TlGeAsTe [Pmn21] | r2SCAN+rVV10 | magnetic moment per atom 0.00 μB per atom
As2 Hf7 Sb4 Ti5 [Immm] | r2SCAN | magnetic moment per atom 0.00 μB per atom
YS2 [P21/c] | PBE | magnetic moment per atom 0.00 μB per atom
Al3 Ni6 Si1 [R3m] | r2SCAN | magnetic moment per atom 0.00 μB per atom
As2 F14 S2 [P1] | r2SCAN+D4 | magnetic moment per atom 0.00 μB per atom
Mn1 Se1 [P-43n] | r2SCAN | magnetic moment per atom 0.00 μB per atom
Bi4 Pt1 Rh1 [Cm] | r2SCAN | magnetic moment per atom 0.00 μB per atom
Al2 Nb1 [Cmcm] | r2SCAN | magnetic moment per atom 0.00 μB per atom